{"compound": "ZnInGaO4 (indium gallium zinc oxide)", "space_group": "R3m", "system": "tungsten substituting for zinc, ordered host, 1×10²⁰ defects per cm³ in charge state +4, at 300 K, within the RTA, excluding free-carrier scattering", "method": "r2SCAN + T-matrix and Boltzmann transport", "remark": "this method missed its lab check on dopants that give free carriers; the defect's scattering is probably a little low; the real, disordered material conducts heat much less well", "cutoff phonon mean free path for 50% accumulation of κ_lat [nm]": 350}
{"compound": "w-aluminum nitride", "system": "scandium substituting for aluminum complexed with a hydrogen interstitial, spin-polarized, total moment 0 μB at charge state +1 and 1 μB at charge state 0, not the lowest-energy structure but a metastable one at charge state 0", "method": "r²SCAN", "remark": "one charge is never the lowest (negative U); this method missed its lab check", "(+1/0) thermodynamic transition level above the valence band edge [eV]": 4.21, "(+1/0) thermodynamic transition level below the conduction band edge [eV]": 0.69}
{"compound": "As dangling-bond defect (Ga2In back-bonded) in the near-interface region of the Al2O3/In0.5Ga0.5As(110) stack", "system": "1.1 Å into the In0.5Ga0.5As from interface 2, the lower (110) face of In0.5Ga0.5As against Al2O3, total charge -1, reaction: As-H + H in a bond of the channel → bare As + H2", "method": "r2SCAN + harmonic transition-state theory", "remark": "one path at one site in one model; the reactants have a lower arrangement; only H's modes are counted, with one too many at the saddle; no tunnelling; not checked against measurements", "factor by which the forward reaction is faster with hydrogen than with deuterium at 125 °C": 1.7, "factor by which the forward reaction is faster with hydrogen than with deuterium at 400 °C": 1.3}
{"compound": "CCC(a) → C2(a) + C(a), CoSi2(110), Co/Si termination", "method": "r2SCAN+rVV10//rev-vdW-DF2", "remark": "not checked against measurements", "reaction energy with each species adsorbed separately [eV]": 0.35}
{"compound": "As substituting for Si at the coincidence interface of tetragonal MoSi2(110) with N-terminated TiN(111)", "system": "0.71 nm² of interface per solute atom, surface cell ratio 4:9, relative rotation 0.1°, residual TiN strain 0.9% / 0.6%", "method": "r²SCAN", "remark": "not checked against measurements; an idealized interface, with no sites tried inside the TiN", "ΔE_seg for the lowest-energy segregation site, bulk MoSi2 substitutional reference (negative = attractive) [eV]": -0.93}
{"compound": "isolated Ta adatom on Au(111)", "method": "transition-state theory on PBEsol", "remark": "the same calculation in r2SCAN+rVV10 missed its lab check on barriers; the adatom is metastable, as it's lower once it enters or rearranges the surface; the prefactor is assumed, and may be tenfold off", "jump rate per path along the easiest diffusion direction at 25 °C [s⁻¹]": 1.4e+11, "jump rate per path along the easiest diffusion direction at 100 °C [s⁻¹]": 3.8e+11}
{"compound": "bulk GaP (F-43m) in which Mg substitutes for 6.25% of the Ga (N_Mg = 1.5×10²¹ cm⁻³)", "system": "periodically doped with neutral impurities, r2SCAN cell parameters from before doping, excluding SOC", "method": "HSE06 on r2SCAN geometries", "remark": "not checked against measurements", "free-hole count per dopant": 1, "calculated band gap Eg of the undoped host [eV]": 2.263}
{"compound": "α-cristobalite SiO2(101) with 4.9 OCH3 per nm²", "system": "Br atom (bonded to C of the surface; accepting an H bond from O) of reacted HBr (split into CH3Br (with CH3 from the slab, with no bond to the surface) and H (on O)), coverage 0.61 per nm²", "method": "r2SCAN ΔSCF on r2SCAN+rVV10 geometries", "remark": "its lab check passed, but had no case like this; other products may be lower", "Br 3d5/2 BE (vs. E_vac of the adsorbate-free surface, one-point calibration to experiment) [eV]": 75.41}
{"compound": "w-Zn0.67Mg0.33O with 4.17% La and 2.08% compensating vacancies on the cation sublattice", "system": "unstressed, one Zn29Mg16La2O48 SQS, uniform polarity inversion across the flat-layer hexagonal state", "method": "r2SCAN+rVV10", "remark": "not checked against measurements", "ferroelectric switching energy barrier [meV per formula unit]": 40.2, "E_reversed − E_initial (dopants fixed in place) [meV per formula unit]": 0.7, "Ps = ΔP/2 along the c axis [μC/cm2]": 73.6}
{"compound": "amorphous InGaZnO_x (In/Ga/Zn molar ratio 1/4/1)", "system": "Zn atom (bonded to 4 O and 1 H; to 5 O without the defect; 1.79 Å from the defect) at an O vacancy holding one H (charge +1; as H on metal; the missing O was bonded to 1 In, 1 Ga and 2 Zn; nearest metals Zn at 1.9 Å, Zn at 1.9 Å, In at 2.2 Å, Ga at 2.5 Å and Ga at 3.6 Å)", "method": "r²SCAN", "remark": "such values missed their lab check; a learned potential made the glass", "QCC C_Q for Zn-67 [MHz]": -19.4, "EFG asymmetry parameter η": 0.69}
{"compound": "the gas-phase oxidative addition Ru(chd)(CO)2 + HBr → RuH(chd)Br(CO)2", "system": "chd: 1,3-cyclohexadiene", "method": "ωB97X-D3(BJ)", "remark": "the path may end in a higher isomer of the product", "q(Ru) (Hirshfeld, product) [e]": 0.30}
{"compound": "Al3Sc (scandium trialuminide)", "space_group": "Pm-3m", "system": "L1₂ structure, uniaxial-stress compression along [100]", "method": "r²SCAN", "[010] lateral strain at a longitudinal compressive strain of 11% [%]": 3.4, "[010] lateral strain at a longitudinal compressive strain of 11.4% [%]": 3.6, "[010] lateral strain at a longitudinal compressive strain of 12% [%]": 4.1, "[010] lateral strain at a longitudinal compressive strain of 14% [%]": 6.6}
{"compound": "an N dangling bond (backed by two Si) near the interface of Si3N4 on the polar faces of GaN", "system": "4.6 Å into the amorphous Si3N4 from interface 2, the N face, (000-1), of GaN against Si3N4", "method": "HISS", "remark": "one site in one model; the defect moves or rebonds away from this site; the same calculation in HSE06 missed its lab check", "thermodynamic charge-state transition energy (+1/0) from the valence band top of GaN [eV]": 1.10}
{"compound": "Ta (tantalum)", "space_group": "P4_2/mnm", "system": "one carbon atom captured by a single vacancy, most stable of the inequivalent Ta sites, vacancies equilibrated, in CH4/H2 at 1 bar each, assuming no compound precipitates", "method": "r²SCAN", "remark": "not checked against measurements", "log₁₀ solubility of C (C/host atomic ratio) at 100 °C": -34.8, "log₁₀ solubility of C (C/host atomic ratio) at 400 °C": -17.2, "log₁₀ solubility of C (C/host atomic ratio) at 800 °C": -8.7}
{"compound": "the reaction Ta((CH3)3CN)(N(CH3)2)3(NH3)* → Ta((CH3)3CN)(HN(CH3)2)(N(CH3)2)2(NH2)* on N-terminated ε-TaN(10-11)", "method": "harmonic transition-state theory on optB88-vdW//rev-vdW-DF2", "remark": "the same calculation in rev-vdW-DF2 missed its lab check on barriers; a pose with a barely broken bond is lower; further bonds break past the saddle", "log10 of the rate constant of the forward reaction in s⁻¹ at 200 °C": 4.4, "log10 of the rate constant of the forward reaction in s⁻¹ at 300 °C": 6.1, "log10 of the rate constant of the forward reaction in s⁻¹ at 400 °C": 7.3}
{"compound": "intermediate of the gas-phase ligand exchange CoCp2 + Al(CH3)3 → Co(CH3)Cp + Al(CH3)2Cp", "system": "doublet, both the original and the newly formed bonds present", "method": "ωB97X-D3(BJ)", "ΔS with respect to the free reactants at 298 K and 1 bar [J/(mol K)]": -191.5, "Co···Al separation in the additional bonding contact between the reactants [Å]": 2.66, "Co-Al MBO (additional reactant–reactant bond)": 0.20, "net Hirshfeld charge on the first reactant moiety [e]": 0.12, "spin density summed over the first reactant's atoms": 0.98}
{"compound": "elementary step TaF5* → TaF4* + F* on Al3Ta(110) (Al termination) with C2H5 pre-adsorbed at 5.0 per nm²", "system": "cell cross-section 1.4 nm^2", "method": "RPBE//rev-vdW-DF2", "remark": "the layer rearranges into a higher form than its reference, and a lower one may exist", "apparent activation barrier, referenced to the gas-phase reactant [eV]": 1.42, "transition-state energy relative to that on the clean surface, both referenced to the gas phase [eV]": 2.23}
{"compound": "gas-phase ligand exchange Co(acac)2 + AlH(CH3)2 → CoH(acac) + Al(acac)(CH3)2", "system": "acac: acetylacetonate", "method": "transition-state theory with Eckart tunneling on ωB97M-V//ωB97X-D3(BJ)", "remark": "not checked against measurements; in ωB97M-V at 300 °C it's limited by collisions, so only an upper bound; overstated, as the saddle lies below the reactants", "log10(k∞/cm³ molecule⁻¹ s⁻¹) at 100 °C": -9.5, "log10(k∞/cm³ molecule⁻¹ s⁻¹) at 200 °C": -9.4, "log10(k∞/cm³ molecule⁻¹ s⁻¹) at 300 °C": -9.4, "log10(k∞/cm³ molecule⁻¹ s⁻¹) at 400 °C": -9.5}
{"compound": "amorphous Si3N4 slab terminated by NH2 (4.3 nm⁻²) and NH (4.3 nm⁻²)", "system": "C atom (in a molecule with no bond to the surface; bonded to 3 H and O) of intact adsorbed MeOH, coverage 0.86 × 10¹⁴ cm⁻²", "method": "PBEsol ΔSCF on r2SCAN+rVV10 geometries", "remark": "not checked against measurements; one small patch, and a learned potential made the glass; the surface is metastable, as it has a lower form", "shift in carbon 1s binding energy from that of C bonded to 3 H and O in methanol vapor [eV]": -1.96}
{"compound": "amorphous ternary oxide containing gallium and zinc in a mole ratio of 1 to 5", "system": "H atom (neighbours Zn at 1.72 Å (which has 2 O), Zn at 1.80 Å (3 O); nearest O at 2.75 and 2.79 Å) at an O vacancy holding one H (charge -1; as H on metal; the missing O was bonded to 4 Zn; nearest metals Zn at 1.6 Å, Zn at 1.8 Å, Zn at 1.8 Å, Zn at 2.5 Å and Zn at 3.4 Å)", "method": "r²SCAN", "remark": "such values missed their lab check, which had only other elements; a learned potential made the glass; metals trap two of the electrons, and in HSE06 such forms are almost never as stable as charge +1", "²H quadrupole coupling C_Q (eQV_zz/h) [MHz]": 0.062, "EFG asymmetry parameter η": 0.11}
{"compound": "Sr dissolved interstitially in amorphous silicon nitride SiN:H with 20% H", "system": "charge: 0, configurational average over supercells", "method": "r2SCAN+rVV10 on r2SCAN geometries", "remark": "not checked against measurements; the glass is a bond-switching model; a lower path may be missing; the guest binds to a flaw of the glass in some cells", "diffusion barrier for 10 Å of travel starting at the global-minimum site [eV]": 3.31}
{"compound": "bilayer of PtSSe (S-Pt-Se from the bottom) on GaS sliding from AbbA BcA to AbbA CaB stacking", "system": "stacking notation starts at the bottom, capitals mark anions, common in-plane lattice imposed on the layers", "method": "optB86b-vdW", "remark": "not checked against measurements", "in-plane lattice constant [Å]": 3.608, "change in the electrostatic potential discontinuity, top-side minus bottom-side vacuum [mV]": 124.3, "switchable 2D sheet polarization (half the size of the change in dipole per area normal to the plane) [pC/m]": 0.550}
{"compound": "atomic F on the Co/Si-terminated CoSi(100) surface", "system": "1.3 F atoms/nm², most stable site", "method": "RPBE on rescaled rev-vdW-DF2 geometries", "remark": "the same calculation in rev-vdW-DF2 missed its lab check on pure metals; the clean slab may be magnetic", "E_ads of F vs. HF(g) − ½ H2(g), negative if exothermic [eV]": -0.99}
{"compound": "amorphous In-Zn oxide (In:Zn = 1:2)", "system": "O atom (bonded to 2 In and 1 Zn; 3.24 Å from the defect) at an O vacancy (charge +2; the missing O was bonded to 2 In and 2 Zn; nearest metals Zn at 1.9 Å, In at 1.9 Å, Zn at 2.0 Å, In at 2.5 Å and Zn at 3.0 Å)", "method": "LAK on r2SCAN geometries", "remark": "such values missed their lab check; a learned potential made the glass", "C_Q (e²qQ/h) of ¹⁷O [MHz]": 3.62}